Task: estimate the the study of a defect (r2SCAN, against HSE06's band edges) result for strontium at the actinium position (Sr_{Ac}) in LuAcS3 (space group Pnma).
Answer: defect's formation energy in mid-gap, under the growth that favours it 0.42 eV